1. β-strontium disilicide (110), slab thickness = 7.9 Å: r2SCAN E_vac − E_F 3.37 eV
2. AlGa2Ta in I-4m2: PET-OMat-S (machine-learned potential) (remark: without LO-TO splitting) highest phonon wavenumber at q = 0 (without LO–TO splitting) 283 cm^-1
3. wurtzite MgO in P63mc, (11-20) surface, 9.9 Å film: r2SCAN conduction band minimum below the vacuum level 2.08 eV; vs experiment: MgO (Fm-3m): electron affinity = 1 eV
4. ferroelectric LN in R3c, point defect Ti_Nb, substitution level 1/8: TPSS total spin magnetic moment of the cell 1 Bohr magnetons, largest local spin magnetic moment μ_spin 0.150 Bohr magnetons